Calculations on the fcc Cu(001) / Ru-terminated CsCl-type RuAl(001) junction (stacking from bottom to top, 13:10 coincidence cell, strain ≤ 1.7%, close-packed rows rotated by 15° from one crystal to the next) with r2SCAN + Landauer transport (remark: this method missed its lab check on sharp joins of pure metals; an idealized interface; a layer is distorted or partly rebuilt; a lower structure may exist) yield an areal resistance of 1.46 fΩ m², an electron reflection coefficient R (mean), bottom Cu side incidence of 60.8 %, a mean electron reflection probability, upper RuAl side of 64.9 % and an area-normalized Landauer conductance of 0.4297 ×10¹⁵ S/m².
Calculations on a W dopant on a Si site (W_Si) in TiSi2 (titanium disilicide) (space group #70) (rich limits from the elemental reference phases or the onset of spontaneous vacancy formation, neglecting secondary compound phases) with optB86b-vdW on r2SCAN geometries (remark: not checked against measurements) yield a solution energy of W under Ti-rich conditions, relative to bulk W of 1.12 eV and a solution energy of W under Si-rich conditions, relative to bulk W of 1.95 eV.
With RPBE//rev-vdW-DF2, we obtain for RhCl(PF3)2* + BH2* → Rh(PF3)2* + BH2Cl* on Rh(111) (remark: further bonds break past the saddle) a ΔE‡ from the separately adsorbed reactants of 0.37 eV.
With DFT-PBEsol, we obtain for randomly placed Pt atoms on Si sites in PtSi (platinum monosilicide) (space group #62) (12.0 defects per 100 lattice sites, i.e. 24% of the Si sublattice) (remark: the perfect host distorts too; the lattice partly rebuilt itself on relaxing; a cell changed shape, which a film might not allow) a typical dNN(Si–Si) of 2.80 Å, a typical separation of Si from its nearest Pt neighbour of 2.38 Å and a typical dNN(Pt–Pt) of 2.71 Å.
Calculations on an isolated pair of neutral V and Br atoms (lowest electronic state found, spin-unrestricted) with scalar-relativistic LDA (remark: unlike r2SCAN's) yield a net number of unpaired electrons at 1 Å of 0.00, a net number of unpaired electrons at 1.1 Å of 4, a net number of unpaired electrons at 1.2 Å of 2, a net number of unpaired electrons at 1.3 Å of 2, a net number of unpaired electrons at 1.4 Å of 2 and a net number of unpaired electrons at 1.5 Å of 2.
Calculations on an O atom (bonded to 3 In; 3.48 Å from the defect) at interstitial H (charge -1; as a hydroxyl; nearest metals Zn at 2.3 Å, In at 2.5 Å, Ga at 2.6 Å, In at 2.8 Å and In at 3.4 Å) in amorphous In-Ga-Zn oxide (In:Ga:Zn = 3:2:1) with HSE06 on r2SCAN geometries (remark: such values missed their lab check; a learned potential made the glass; it may ionize in a larger cell; metals trap two of the electrons, and in HSE06 such forms are almost never as stable as charge +1) yield a C_Q (e²qQ/h) of ¹⁷O of 5.32 MHz.
With r2SCAN on HSE06 geometries, we obtain for the vacancy–vacancy complex (V_C–V_C) in cubic diamond (carbon) (charge +1, spin 1/2, about Cs symmetry, nucleus: C with 3 C at 1.49 to 1.51 Å, with the most spin, mean of 2 alike) (remark: may be spin-contaminated) a site spin magnetisation (Voronoi-cell integration) of 0.420 electrons.
With rev-vdW-DF2, we obtain for the reaction IrF6* + AlH3* → IrF5* + AlH3F* on Ir(111) (remark: this method puts whole depositions too far uphill; a bond is so stretched that an adsorbate may be little more than its pieces) an energy change of the surface reaction, each species adsorbed on its own of -3.12 eV.